Computed values

formula & symmetry & functional & result \\
\hline
orthorhombic GaOBr (gallium oxybromide) & Pca2$_1$ & r2SCAN+rVV10 shifted to the HSE06 gap & refractive index n$_a$ at 589 nm 1.77; refractive index n$_b$ at 589 nm 1.97; index of refraction for c-polarized light (589 nm) 1.79 \\
tetragonal Cu$_2$MnHfS$_4$ & I$\bar{4}$2m & r2SCAN shifted to the HSE06 gap & refractive index for 589 nm light polarised normal to the c axis 2.83; index of refraction for c-polarized light (589 nm) 2.92 \\
LiLuSe2 & R-3m & r2SCAN shifted to the HSE06 gap & refractive index for 589 nm light polarised normal to the c axis 2.66; index of refraction for c-polarized light (589 nm) 2.51 \\
hexagonal RbLiSeO$_4$ & P6$_3$ & r2SCAN shifted to the HSE06 gap & refractive index for 589 nm light polarised normal to the c axis 1.59; index of refraction for c-polarized light (589 nm) 1.58 \\
BaSrHgSb2 & Cmc21 & r2SCAN+rVV10 shifted to the HSE06 gap & refractive index n$_a$ at 589 nm 4.62; refractive index n$_b$ at 589 nm 4.31; index of refraction for c-polarized light (589 nm) 4.24 \\
orthorhombic Ba$_2$ThS$_4$ & Pbam & r2SCAN+rVV10 shifted to the HSE06 gap & refractive index n$_a$ at 589 nm 2.32; refractive index n$_b$ at 589 nm 2.31; index of refraction for c-polarized light (589 nm) 2.36 \\
tetragonal Sr$_3$Ag$_2$Fe$_2$O$_5$S$_2$ & I4/mmm & r2SCAN shifted to the HSE06 gap & refractive index for 589 nm light polarised normal to the c axis 2.64; index of refraction for c-polarized light (589 nm) 2.63 \\
orthorhombic AgBSe$_2$ & Pna2$_1$ & r2SCAN shifted to the HSE06 gap & refractive index n$_a$ at 589 nm 2.93; refractive index n$_b$ at 589 nm 2.94; index of refraction for c-polarized light (589 nm) 2.99 \\
Ba3BiSb & P21/c & r2SCAN+rVV10 shifted to the HSE06 gap & refractive index (589 nm, 43° from c) 3.16; refractive index n$_b$ at 589 nm 3.29; refractive index at 589 nm in a direction 32° from the a axis 3.51 \\
PdSe2S4Cl2 & P-1 & r2SCAN+rVV10 shifted to the HSE06 gap & refractive index at 589 nm in a direction 9° from the a axis 2.32; refractive index (589 nm, 34° from c) 2.69; index of refraction at 589 nm along a principal axis tilted 56° from b 3.07 \\
orthorhombic Na$_3$Lu(CO$_3$)$_3$ & Ama2 & r2SCAN shifted to the HSE06 gap & refractive index n$_a$ at 589 nm 1.62; refractive index n$_b$ at 589 nm 1.65; index of refraction for c-polarized light (589 nm) 1.58 \\
Rb2Hg2UBr6 & C2/m & r2SCAN+rVV10 shifted to the HSE06 gap & refractive index at 589 nm in a direction 10° from the a axis 1.90; refractive index (589 nm, 39° from c) 1.93; refractive index n$_b$ at 589 nm 1.99 \\
monoclinic NaSr$_2$PuTe$_4$ & P2/m & r2SCAN+rVV10 shifted to the HSE06 gap & refractive index (589 nm, 53° from c) 2.56; refractive index n$_b$ at 589 nm 2.71; refractive index at 589 nm in a direction 34° from the a axis 2.78 \\
monoclinic Na$_3$PuO$_4$(O$_2$) & P2$_1$/c & r2SCAN shifted to the HSE06 gap & refractive index n$_b$ at 589 nm 2.05; n(589 nm) nearly ⊥ ab 2.07; refractive index at 589 nm in a direction 10° from the a axis 2.23 \\
tetragonal C$_9$H$_{20}$Br$_4$ClN & I$\bar{4}$ & r2SCAN+rVV10 shifted to the HSE06 gap & refractive index for 589 nm light polarised normal to the c axis 1.79; index of refraction for c-polarized light (589 nm) 1.82 \\
rhombohedral BaAgSeI & R$\bar{3}$m & r2SCAN+rVV10 shifted to the HSE06 gap & refractive index for 589 nm light polarised normal to the c axis 2.46; index of refraction for c-polarized light (589 nm) 2.38 \\